DFT results

crystal  symmetry  method  calculated band-gap energy [eV]
MoFeO₄  P2/c, #13  HSE06 hybrid DFT  1.49
PdRuP  F-43m, #216  r2SCAN meta-GGA  0.00